When the band of the scissor of AsH2 bonded to Si (one mode per cell) at the reacting site after the step AsH3(g) → AsH2* + H* (at the two atoms of one dimer (bare Si and bare Ge)) on clean Si(001)-2×1 (2.4 nm² cell) is calculated with GGA-PBEsol (remark: not checked against measurements; the product may have lower forms), the infrared intensity per cell for polarization perpendicular to the surface is 0.3 km/mol.
When the band of the symmetric In-C stretch of CH3 bonded to In (one mode per cell) at the reacting site after the step O-H* + InMe3 → O-InMe2* + CH4 on α-cristobalite SiO2(101) with 4.9 single silanols per nm² (1.6 nm² cell) is calculated with r2SCAN+rVV10 (remark: not checked against measurements; the product may have lower forms), the infrared intensity per cell for polarization perpendicular to the surface is 3.9 km/mol.